crystal  symmetry  theory  remark  polycrystalline shear modulus in the Voigt-Reuss-Hill approximation [GPa]  modulus of elasticity (Hill average) [GPa]  second-order elastic constant C11 [GPa]  second-order elastic constant C12 [GPa]  second-order elastic constant C13 [GPa]  second-order elastic constant C33 [GPa]
Nb₃Hf₂TiC₃  R3  MACE-MPA-0 (machine-learned potential)  doubtful: the cell is unstable against strain in DFT  65.78  171.8  303.6  99.00  65.31  269.4
Rh₄W  I4/m  PET-OMat-S (machine-learned potential)  -  132.3  338.2  414.7  152.1  195.1  367.8